Simulation summary

At the transition-state theory on optB88-vdW//r2SCAN+rVV10 level, the reaction [C2H3O2]* + CoCp2 → C5H5* + [C2H3O2]Co(C5H5) (CoCp2 = bis(cyclopentadienyl)cobalt) at a full inhibitor layer of acetic acid (bound by AcOH + OH* → C2H3O2* + H2O; 3.4 per nm²), less one molecule per cell, on a-SiO2 (4.1 OH/nm²) (1.45 nm² surface unit cell, gas-phase pressure of 10 Pa) (remark: not checked against measurements; a higher saddle may lie on the way; from a constrained structure, not a true saddle; one patch of a glass that a learned potential made; the slab has a lower form; with estimated vibrations) shows a log10 of the rate constant from the adsorbed state in s⁻¹ at 250 °C of -7.7.

At the transition-state theory on rev-vdW-DF2//r2SCAN+rVV10 level, the reaction N-H* + MoO2Cl2 → N-MoO2Cl* + HCl at a full inhibitor layer of acetylacetone (enol) (bound by Hacac + NH2* → C5H7O2* + NH3; 3.4 per nm²) on amorphous Si3N4 with 4.3×10¹⁴ cm⁻² NH2 and 4.3×10¹⁴ cm⁻² NH (1.16 nm² surface unit cell, gas-phase pressure of 10 Pa) (remark: not checked against measurements; from a constrained structure, not a true saddle; its edge-sharing tetrahedra may be unusually reactive; one patch of a glass that a learned potential made; the slab has a lower form; with estimated vibrations) shows a log10 of the rate constant from the adsorbed state in s⁻¹ at 400 °C of -15.9.